Calculated properties

| Crystal | Symmetry | lab value | Method | Result |
|---|---|---|---|---|
| PdTe5 | P-3m1 | - | r2SCAN | density 7.19 g/cm³; energy above competing phases 67 meV/atom; cohesive energy 2.68 eV/atom; states at Fermi level 0.39 per eV per atom |
| orthorhombic Cl4 Mg1 Na2 | #55 | - | r²SCAN+rVV10 | density 2.33 g/cm³; energy above competing phases 5 meV/atom; cohesive energy 3.50 eV/atom |
| Ba3NiRuOsO9 | P-3m1 | - | r2SCAN | density 7.44 g/cm³; cohesive energy 5.46 eV/atom |
| Bi2Ga4O9 | Pbam | - | r²SCAN+rVV10 | density 7.24 g/cm³; energy above competing phases -17 meV/atom; cohesive energy 4.75 eV/atom |
| cubic Bi1 Ca1 Li1 | #216 | - | r2SCAN | density 4.52 g/cm³; energy above competing phases 104 meV/atom; cohesive energy 2.84 eV/atom |
| CdCrO(AsO4) | C2/c | - | r²SCAN+U | density 5.58 g/cm³; energy above competing phases 34 meV/atom |
| cadmium gallate spinel | - | density = 6.62 g/cm³ (spinel, X-ray density) | r2SCAN | density 6.57 g/cm³; energy above competing phases -12 meV/atom; cohesive energy 4.45 eV/atom |
| triclinic Co1 H1 Li1 O5 P1 | #2 | - | r2SCAN | density 3.73 g/cm³; energy above competing phases -7 meV/atom; cohesive energy 4.84 eV/atom |